Calculated properties

| compound | symmetry | functional | remark | highest zone-center phonon frequency [cm⁻¹] |
|---|---|---|---|---|
| ordered In<sub>0.2</sub>Ga<sub>0.6</sub>Al<sub>0.2</sub>P | Imm2, orthorhombic | PET-MAD-S 1.6 (machine-learned potential) | without LO-TO splitting | 450 |
| Ag<sub>5</sub>Sc<sub>4</sub>Mg | P4/mmm, tetragonal | PET-OMat-S (machine-learned potential) | without LO-TO splitting | 212 |
| IrCaB | C2/m, monoclinic | GGA-PBEsol | without LO-TO splitting | 874 |
| Pb<sub>2</sub>MgS<sub>3</sub> | Immm, orthorhombic | GGA-PBEsol | without LO-TO splitting | 248 |
| Ta2Co3Au2 | R-3m | GGA-PBEsol | without LO-TO splitting | 246 |
| Mo<sub>5</sub>V<sub>6</sub>Ti | Cmmm, orthorhombic | GGA-PBEsol | without LO-TO splitting | 297 |
| LaBa<sub>4</sub>O<sub>5</sub> | I4, tetragonal | GGA-PBEsol | without LO-TO splitting | 352 |
| MgIrGe | P-62m | GGA-PBEsol | without LO-TO splitting | 308 |